O3TiV (R3c, no. 161) was studied in LDA (remark: not the ground state; doubtful: it includes the strain energy of another functional's geometry), where its energy of mixing from V2O3 and Ti2O3 in the R-3c structure equals 27.29 meV/atom.
O6Ti3V (R3, no. 146) was studied in OFR2 (remark: doubtful: it includes the strain energy of another functional's geometry), where its energy of mixing from V2O3 and Ti2O3 in the R-3c structure equals -29.28 meV/atom.